Task: estimate the r2SCAN meta-GGA result for interstitial O near the interface of SiO<sub>2</sub> with GaN of either polarity (6.2 Å into the amorphous SiO2 from interface 1, the Ga face, (0001), of GaN against SiO2, bonded to 1 O + 1 Si at charge +1, bonded to 1 Ga + 1 Si at charge -2) (remark: one site in one model; its depth differs with its charge; the same calculation in HSE06 missed its lab check).
Answer: Fermi level position above the GaN VBM where the stable charge state changes between 0 and -1 0.40 eV and Fermi level position above the GaN VBM where the stable charge state changes between -1 and -2 2.11 eV

Q: What does HSE06-D3(BJ)//r2SCAN+rVV10 give for the etch reaction ZnCl2(s) + 2 PEt3(g) → ZnCl2(PEt3)2(g) of bulk ZnCl2 (Pna21) (remark: only r2SCAN+rVV10 has a lab check's verdict)?
A: The overall reaction energy per removed atom is -0.83 eV.

Task: estimate the PBEsol ΔSCF on r2SCAN+rVV10 geometries result for a Si atom (in C3H9Si; bonded to 3 C, and to O of the surface) of reacted SiMe3Cl (split into C3H9Si (on O) and Cl (on Al)) on bare non-crystalline Al<sub>2</sub>O<sub>3</sub> (coverage 0.90 per nm²) (remark: not checked against measurements; one small patch, and a learned potential made the glass; other products may be lower).
Answer: Si 2p3/2 XPS chemical shift vs. Si bonded to 3 C and one Cl in gas-phase TMCS -0.32 eV

Q: What does r2SCAN meta-GGA give for lattice diffusion of P in Cu (remark: this method missed its lab check)?
A: The Arrhenius activation energy for diffusion, including any point-defect formation term is 1.50 eV.

Task: estimate the r2SCAN meta-GGA result for the recoil ejection of Mo from the surface of initially bare Mo(100), then modified (added S: 2.5 per nm²) (kick along the outward normal to the Mo atom, which has 9 Mo-Mo and 1 Mo-S bonds to the surface and lies 0.98 Å below the highest atom, 0.79 nm² cell at 0 K).
Answer: mean length of the Mo-Mo bonds anchoring it to the surface, before the kick 2.93 Å, initial length of the Mo–S bond to the surface 2.54 Å, Bader partial charge on the recoil molybdenum atom before it is kicked 0.11 e, average Bader charge on the bonded Mo neighbours prior to recoil 0.09 e and average Bader charge on the bonded S neighbours prior to recoil -1.01 e

Task: estimate the DD-PBE0 on HSE06 geometries result for the Sn<sub>Ga</sub>-Zn<sub>Ga</sub> associate in beta-gallium oxide (C2/m, #12) (charge +1, spin 1/2, on the Ga site with 4 O at a mean 1.84 Å and the Ga site with 6 O at a mean 2.00 Å, about Cs symmetry, nucleus: Ga with 6 O at 1.88 to 2.10 Å, 4.36 Å from the atom with the most spin, mean of 2 alike).
Answer: Voronoi spin population of the atom 0.000 electrons

Task: estimate the r2SCAN+rVV10 result for a bilayer of SnSSe (S-Sn-Se from the bottom) in AbC CaB stacking (sites lettered from the bottom, anions in capitals) (remark: not checked against measurements).
Answer: E<sub>rel</sub> (reference: AbC AbC stacking) 79.14 meV per unit cell, interlayer distance between facing atomic planes 3.822 Å and out-of-plane potential difference (top minus bottom, in vacuum) 611.6 mV

Q: What does r2SCAN meta-GGA give for an O atom (bonded to 3 In and 1 Ga; 2.75 Å from the defect) at an O vacancy with one H 2.3 Å away (charge -1; as H on metal; the missing O was bonded to 2 In and 2 Zn; the metals nearest to the vacant site are Zn at 1.6 Å, In at 1.8 Å, Zn at 1.9 Å, In at 2.3 Å and Ga at 3.4 Å) in amorphous InGaZnO4 (cooled at 270 K/ps) (remark: not checked against measurements; a learned potential made the glass; it may ionize in a larger cell; metals trap two of the electrons, and in HSE06 such forms are almost never as stable as charge +1; without the cell's charged background, about 0.2 eV higher per unit of positive charge; with the core hole its sign may differ)?
A: The initial-state O 1s core-level binding energy shift relative to the O average in the defect-free film is 0.12 eV and the change in the atom's initial-state O 1s binding energy on introducing the defect is 0.10 eV.

Task: estimate the r2SCAN+rVV10//rev-vdW-DF2 result for the elementary step H<sub>2</sub>* → 2 H* on the Co/Si-terminated (100) surface of CoSi bearing 17.9 preadsorbed H per nm² (1.17 nm² cell) (remark: not checked against measurements; the slab's lower magnetic state isn't used).
Answer: energy of reaction with all species adsorbed separately -0.14 eV

Q: What does PBEsol on rescaled r2SCAN geometries give for a freestanding 1.06-nm-thick (100)-oriented thin film of TiN (titanium nitride) (Fm-3m, #225) (5 atomic layers, with 5.6 N atoms/nm² adsorbed in an ordered layer on the top face, 300 K, current along [001]) (remark: not checked against measurements)?
A: The ballistic-limit G/W (chemical potential shift Δμ = -0.2 eV) is 12.4 G₀/nm, the ballistic-limit G/W (chemical potential shift Δμ = -0.1 eV) is 13.2 G₀/nm, the ballistic-limit G/W (chemical potential shift Δμ = +0.1 eV) is 13.9 G₀/nm and the ballistic-limit G/W (chemical potential shift Δμ = +0.2 eV) is 14.1 G₀/nm.

Task: estimate the ωB97M-V/SMD//B3LYP-D4 result for the second transition state in the aqueous cleavage of the B-O bond of B(OH)F-OSi(OH)3 (a cluster model of borosilicate glass) by F⁻ with NH4⁺ (3 further explicit waters, etchant at 1 mol/L, its parts already together, associative path; at this point: H transfer).
Answer: B–O(leaving group) Wiberg bond index 0.63, intrinsic atomic orbital (IAO) charge on the B center 1.02 e and q<sub>IAO</sub>(leaving O) -0.81 e

Task: estimate the HSE06 at r2SCAN's lattice result for the H<sub>i</sub>-H<sub>i</sub> associate in AlAs (aluminum arsenide) (charge 0, nearly D2d symmetry).
Answer: H–H bond length at the defect (64-site supercell, single k-point) 0.763 Å